Calculated properties

According to r²SCAN, ZnAu₂Y₂ (P4/mbm, #127) has an unscreened plasma frequency of 4.45 eV, a root mean square (RMS) electron velocity on the Fermi surface of 4.56 ×10⁵ m/s, a ρ_0 × λ of 12.5 ×10⁻¹⁶ Ω m², a smallest principal plasma frequency of 3.97 eV, a maximum Drude plasma frequency of 5.29 eV and a ρλ along the most favorable axis of 7.92 ×10⁻¹⁶ Ω m². According to r2SCAN+rVV10 shifted to the HSE06 gap, C₄H₄ClN₃ (P2₁/c, #14) has a static index of refraction (electronic only) of 1.85, an electronic dielectric constant of 3.43, a 589 nm refractive index of 1.91, a Δn (long-wavelength limit) of 0.389, a Δn at 589 nm of 0.442 and a reciprocal dispersive power of 17. At the r²SCAN level, BaCa2WN4 (Pbca) shows a mean Bader effective charge Q_B of Ba of 1.43 e, a mean Bader effective charge Q_B of Ca of 1.50 e, a mean Bader effective charge Q_B of W of 2.25 e and a mean Bader effective charge Q_B of N of -1.67 e. At the r2SCAN+rVV10 level, Th(C₂O₄)₂·4H₂O (C2/c, #15) shows a dE_g/dP of 12.2 meV/GPa, a computed ∂E_g/∂(ln V) of -0.39 eV, a computed direct-gap volume deformation potential a_V of -0.30 eV and a bulk modulus of 31.6 GPa. At the r²SCAN level, CuZrSi (P4/nmm, #129) shows a Fermi-level DOS projected onto Zr 4d orbitals (per eV per Zr atom) of 0.70, a Fermi-level DOS projected onto Cu 3d orbitals (per eV per Cu atom) of 0.092 and a Fermi-level DOS projected onto Si 3p orbitals (per eV per Si atom) of 0.13. At the r2SCAN+rVV10 shifted to the HSE06 gap level, chrysene (C₁₈H₁₂) shows an energy at which direct absorption first reaches 1 per micrometre of 3.21 eV, a computed absorption edge offset above E_g of 0.12 eV, an energy at which direct absorption first reaches 10 per micrometre of 3.37 eV, an α at 589 nm (direct transitions only) of 0.00 per μm and a maximum theoretical PV efficiency for a 0.5-micrometer-thick absorber (direct absorption only) of 2.6 %. At the r²SCAN level, Fe₅W (P4/mmm, #123) shows a μ_0M_s of 1.85 T and a spin polarisation P(E_F) of -4 %. At the r²SCAN level, GaRh₆Sc₅ (Immm, #71) shows a mean Bader effective charge Q_B of Sc of 1.57 e, a mean Bader effective charge Q_B of Rh of -1.35 e and a mean Bader effective charge Q_B of Ga of 0.27 e.